formula & system & theory & remark & result \\
\hline
clean W(110) & reaction HfCl4 → HfCl3* + Cl* at a full inhibitor layer of ethanethiol (bound by EtSH → C2H5S* + ½ H2; 6.1 per nm²), 1.48 nm² periodic slab, gas held at 10 Pa & transition-state theory on rev-vdW-DF2//r²SCAN+rVV10 & not checked against measurements; a product has no bond to the surface, and might desorb; an unconfirmed saddle; other bonds change too; the inhibitors move aside, over an unknown barrier; the product can fall back, so it assumes a further step that takes 1 s; with estimated vibrations & log10 of the net rate per site in s⁻¹, ignoring competing reactions (150 °C) -4.6; log10 of the net rate per site in s⁻¹, ignoring competing reactions (250 °C) -6.4; log10 of the net rate per site in s⁻¹, ignoring competing reactions (350 °C) -7.6 \\
amorphous SiO2 with 4.1 OH per nm² & reaction benzaldehyde → C7H6O* (in which the surface's O-Si bond parts), 1.45 nm² cell, gas at 10 Pa & transition-state theory on optB88-vdW//r²SCAN+rVV10 & r2SCAN+rVV10 missed its lab check on sticking probabilities; one patch of a glass that a learned potential made; the slab has a lower form & log10 of the net rate per site in s⁻¹, ignoring competing reactions (150 °C) -12.8; log10 of the net rate per site in s⁻¹, ignoring competing reactions (250 °C) -8.6; log10 of the net rate per site in s⁻¹, ignoring competing reactions (350 °C) -7.4; log10 of the net rate per site in s⁻¹, ignoring competing reactions (450 °C) -6.9 \\
β-Si3N4(0001) with 6.0 OH and 6.0 NH per nm² & reaction O-H* + RuO4 → O-RuO3(OH)*, 1.50 nm² cell, gas at 10 Pa & transition-state theory on HSE06-D3(BJ)//r²SCAN+rVV10 & r2SCAN+rVV10 missed its lab check on sticking probabilities; its electronic state is in doubt; the product can fall back, so it assumes a further step that takes 1 s; the slab has a lower form & log10 of the net rate per site in s⁻¹, ignoring competing reactions (150 °C) -21.5; log10 of the net rate per site in s⁻¹, ignoring competing reactions (250 °C) -19.7; log10 of the net rate per site in s⁻¹, ignoring competing reactions (350 °C) -18.5; log10 of the net rate per site in s⁻¹, ignoring competing reactions (450 °C) -17.6 \\
clean Ru(0001) & reaction MoO2Cl2 → MoO2Cl* + Cl* at a full inhibitor layer of pyridine (bound by pyridine → pyridine*; 2.5 per nm²), less one molecule per cell,, 1.57 nm² periodic slab, gas held at 10 Pa & transition-state theory on optB88-vdW//r²SCAN+rVV10 & not checked against measurements; an upper limit; with estimated vibrations & log10 of the net rate per site in s⁻¹, ignoring competing reactions (250 °C) 4.2; log10 of the net rate per site in s⁻¹, ignoring competing reactions (400 °C) 4.2; log10 of the net rate per site in s⁻¹, ignoring competing reactions (550 °C) 4.1 \\
clean TiN(100) & reaction [C6H5S]* + Ru(EtCp)2 → EtCp* + [C6H5S]Ru(EtCp) (Ru(EtCp)2 = bis(ethylcyclopentadienyl)ruthenium) at a full inhibitor layer of benzenethiol (bound by PhSH → C6H5S* + ½ H2; 2.8 per nm²), less one molecule per cell,, 1.78 nm² periodic slab, gas held at 10 Pa & transition-state theory on optB88-vdW//r²SCAN+rVV10 & not checked against measurements; a lower path may exist; from a constrained structure, not a true saddle; its electronic state is in doubt; with estimated vibrations & log10 of the net rate per site in s⁻¹, ignoring competing reactions (150 °C) -30.2; log10 of the net rate per site in s⁻¹, ignoring competing reactions (250 °C) -23.8; log10 of the net rate per site in s⁻¹, ignoring competing reactions (350 °C) -19.5 \\
a-HfO2 with an OH site density of 6.7 sites/nm² & reaction O-H* + HfCp2Me2 → O-Hf(C5H5)2Me* + CH4 (HfCp2Me2 = bis(cyclopentadienyl)dimethylhafnium) at a full inhibitor layer of bis(dimethylamino)dimethylsilane (bound by SiMe2(NMe2)2 + H* → SiC4H12N* + C2H7N; 1.7 per nm²), less one molecule per cell,, 1.19 nm² periodic slab, gas held at 10 Pa & transition-state theory on optB88-vdW//r²SCAN+rVV10 & not checked against measurements; one patch of a glass that a learned potential made; with estimated vibrations & log10 of the net rate per site in s⁻¹, ignoring competing reactions (150 °C) -1.4; log10 of the net rate per site in s⁻¹, ignoring competing reactions (250 °C) -0.7; log10 of the net rate per site in s⁻¹, ignoring competing reactions (350 °C) -1.1 \\
Si(110), with one H on each top Si atom & reaction Si-H* + SiCl4 → Si-SiCl3* + HCl, 1.25 nm² cell, gas at 10 Pa & transition-state theory on rev-vdW-DF2//r²SCAN+rVV10 & this method missed its lab check on sticking probabilities; with estimated vibrations & log10 of the net rate per site in s⁻¹, ignoring competing reactions (150 °C) -27.9; log10 of the net rate per site in s⁻¹, ignoring competing reactions (250 °C) -22.6; log10 of the net rate per site in s⁻¹, ignoring competing reactions (350 °C) -18.9; log10 of the net rate per site in s⁻¹, ignoring competing reactions (450 °C) -16.2 \\
a-Al2O3 with an OH site density of 7.2 sites/nm² & reaction O-H* + MoO2Cl2 → O-MoO2Cl* + HCl at a full inhibitor layer of hexamethyldisilazane (bound by SiMe3(NHSiMe3) + H* → SiC3H9* + SiC3H11N; 2.7 per nm²), less one molecule per cell,, 1.11 nm² periodic slab, gas held at 10 Pa & transition-state theory on HSE06-D3(BJ)//r²SCAN+rVV10 & not checked against measurements; one patch of a glass that a learned potential made; the slab has a lower form; with estimated vibrations & log10 of the net rate per site in s⁻¹, ignoring competing reactions (250 °C) 1.2; log10 of the net rate per site in s⁻¹, ignoring competing reactions (400 °C) 0.8; log10 of the net rate per site in s⁻¹, ignoring competing reactions (550 °C) 0.5 \\